With r2SCAN, we obtain for YThCoC2 (I4mm) a formation enthalpy of -0.34 eV/atom.
With r2SCAN, we obtain for CuZnGaS3 (C222) (remark: the crystal is unstable) an energy released on O2 uptake of 4.15 eV per molecule.